Calculated properties

| Formula | Symmetry | Theory | Result |
|---|---|---|---|
| intermetallic YLa₂Ga₃ | P4/mmm | PBEsol | C33 89.63 GPa; C44 46.77 GPa; Poisson's ratio from the Hill-averaged bulk and shear moduli 0.277; longitudinal sound speed in the polycrystalline material 4.033 km/s; polycrystalline transverse sound velocity 2.239 km/s; θ_D from elastic constants 256.3 K |
| ZrPtSe3Te | P3m1 | rVV10 | C33 39.46 GPa; C44 14.69 GPa; Poisson's ratio from the Hill-averaged bulk and shear moduli 0.255 |
| BaPdGaSi₂ (barium palladium gallium silicide) | I4mm | HSE06 | C33 114.3 GPa; C44 46.37 GPa; Poisson's ratio from the Hill-averaged bulk and shear moduli 0.275; longitudinal sound speed in the polycrystalline material 4.613 km/s; polycrystalline transverse sound velocity 2.571 km/s; θ_D from elastic constants 310.8 K |
| Pd₈Te (palladium telluride) | I4/mmm | PBEsol | C33 219.5 GPa; C44 65.43 GPa; Poisson's ratio from the Hill-averaged bulk and shear moduli 0.398; longitudinal sound speed in the polycrystalline material 4.511 km/s; polycrystalline transverse sound velocity 1.855 km/s; θ_D from elastic constants 252.5 K |
| Al₂SnI₆ (aluminum tin iodide) | R3 | PBEsol+D3(BJ) | C33 31.97 GPa; C44 8.23 GPa; highest Gamma-point phonon wavenumber of the calculated cell 464.2 cm-1; Poisson's ratio from the Hill-averaged bulk and shear moduli 0.313 |
| HfTa₂V₃N₆ (hafnium tantalum vanadium nitride) | P6̄m2 | PBEsol | C33 675.6 GPa; C44 157.0 GPa; Poisson's ratio from the Hill-averaged bulk and shear moduli 0.257; longitudinal sound speed in the polycrystalline material 7.229 km/s; polycrystalline transverse sound velocity 4.137 km/s; θ_D from elastic constants 644.1 K |
| intermetallic MgPt₂Zn | P4/mmm | PBEsol | C33 202.3 GPa; C44 87.99 GPa; isotropically averaged Drude plasma energy 6.421 eV; free-carrier plasma energy in the ab plane 5.876 eV; c-axis unscreened plasma energy 7.391 eV; direction-averaged resistivity scaling figure of merit (ρ_0λ) 12.28 10⁻¹⁶ Ω m² |
| VTi₂SiC₄ | P3m1 | PBEsol | C33 254.8 GPa; C44 48.78 GPa; Poisson's ratio from the Hill-averaged bulk and shear moduli 0.355; longitudinal sound speed in the polycrystalline material 8.317 km/s; polycrystalline transverse sound velocity 3.945 km/s; θ_D from elastic constants 581.3 K |
| LaIr2Al3 | P6/mmm | PBEsol | C33 302.8 GPa; C44 64.75 GPa; isotropically averaged Drude plasma energy 4.846 eV; free-carrier plasma energy in the ab plane 3.106 eV; c-axis unscreened plasma energy 7.153 eV; direction-averaged resistivity scaling figure of merit (ρ_0λ) 14.79 10⁻¹⁶ Ω m² |
| TaMo₂Si₂C₅ | P3m1 | PBEsol | C33 435.1 GPa; C44 41.77 GPa; Poisson's ratio from the Hill-averaged bulk and shear moduli 0.352; longitudinal sound speed in the polycrystalline material 6.867 km/s; polycrystalline transverse sound velocity 3.284 km/s; θ_D from elastic constants 481.5 K |
| V₂W₃N₅ (vanadium tungsten nitride) | P6̄m2 | PBEsol | C33 838.4 GPa; C44 194.4 GPa; Poisson's ratio from the Hill-averaged bulk and shear moduli 0.242; longitudinal sound speed in the polycrystalline material 7.395 km/s; polycrystalline transverse sound velocity 4.312 km/s; θ_D from elastic constants 674.2 K |
| intermetallic ZnAg₅ | P4/mmm | LDA | C33 150.2 GPa; C44 70.26 GPa; Poisson's ratio from the Hill-averaged bulk and shear moduli 0.380; longitudinal sound speed in the polycrystalline material 4.130 km/s; polycrystalline transverse sound velocity 1.818 km/s; θ_D from elastic constants 244.5 K |
| intermetallic Ti₅Fe | P4/mmm | HSE06 | C33 203.4 GPa; C44 90.68 GPa; Poisson's ratio from the Hill-averaged bulk and shear moduli 0.267; longitudinal sound speed in the polycrystalline material 6.790 km/s; polycrystalline transverse sound velocity 3.826 km/s; θ_D from elastic constants 506.4 K |
| Li2SiF6 | P-31m | vdW-DF2 | C33 168.1 GPa; C44 39.36 GPa; Poisson's ratio from the Hill-averaged bulk and shear moduli 0.238; longitudinal sound speed in the polycrystalline material 6.517 km/s; polycrystalline transverse sound velocity 3.820 km/s; θ_D from elastic constants 595.3 K |
| CoPdGe2Si2 | R-3m | PBEsol | C33 150.3 GPa; C44 41.52 GPa; isotropically averaged Drude plasma energy 4.601 eV; free-carrier plasma energy in the ab plane 4.871 eV; c-axis unscreened plasma energy 4.008 eV; direction-averaged resistivity scaling figure of merit (ρ_0λ) 17.34 10⁻¹⁶ Ω m² |
| CsAgSiF₆ | P312 | PBEsol | C33 25.17 GPa; C44 9.57 GPa; Poisson's ratio from the Hill-averaged bulk and shear moduli 0.372; longitudinal sound speed in the polycrystalline material 3.028 km/s; polycrystalline transverse sound velocity 1.369 km/s; θ_D from elastic constants 172.5 K |
| Zn₂ZrTiO₆ (zinc zirconium titanium oxide) | R3 | PBE0+SOC | C33 283.9 GPa; C44 78.02 GPa; Poisson's ratio from the Hill-averaged bulk and shear moduli 0.319; longitudinal sound speed in the polycrystalline material 7.456 km/s; polycrystalline transverse sound velocity 3.841 km/s; θ_D from elastic constants 577.5 K |
| LaAu4Sn | P6/mmm | PBEsol | C33 113.5 GPa; C44 10.10 GPa; Poisson's ratio from the Hill-averaged bulk and shear moduli 0.432; longitudinal sound speed in the polycrystalline material 2.978 km/s; polycrystalline transverse sound velocity 1.032 km/s; θ_D from elastic constants 125.5 K |
| Cd2CoSn | P63/mmc | PBEsol | C33 148.7 GPa; C44 42.83 GPa; Poisson's ratio from the Hill-averaged bulk and shear moduli 0.322; longitudinal sound speed in the polycrystalline material 4.094 km/s; polycrystalline transverse sound velocity 2.098 km/s; θ_D from elastic constants 265.5 K |
| In₂Al₂PAs₃ | P4̄m2 | PBEsol | C33 95.57 GPa; C44 44.59 GPa; Poisson's ratio from the Hill-averaged bulk and shear moduli 0.281; empirical Vickers hardness estimate 5.144 GPa; longitudinal sound speed in the polycrystalline material 4.977 km/s; polycrystalline transverse sound velocity 2.745 km/s |
| Ba2Ga | I4/mcm | PBEsol | C33 37.79 GPa; C44 7.01 GPa; isotropically averaged Drude plasma energy 2.642 eV; free-carrier plasma energy in the ab plane 2.469 eV; c-axis unscreened plasma energy 2.957 eV; direction-averaged resistivity scaling figure of merit (ρ_0λ) 26.38 10⁻¹⁶ Ω m² |
| Sr₄Ir₄AlCdSi₂ | I4mm | PBEsol | C33 46.47 GPa; C44 26.86 GPa; Poisson's ratio from the Hill-averaged bulk and shear moduli 0.208; longitudinal sound speed in the polycrystalline material 3.526 km/s; polycrystalline transverse sound velocity 2.142 km/s; θ_D from elastic constants 246.5 K |
| Sb2S2Se | R-3m | rVV10 | C33 44.19 GPa; C44 23.28 GPa; Poisson's ratio from the Hill-averaged bulk and shear moduli 0.255 |
| EuSnSeTe | R-3m | PBEsol | C33 67.58 GPa; C44 42.57 GPa; max. atomic spin moment m_s 6.815 μ_B; Poisson's ratio from the Hill-averaged bulk and shear moduli 0.272; longitudinal sound speed in the polycrystalline material 3.451 km/s; polycrystalline transverse sound velocity 1.930 km/s |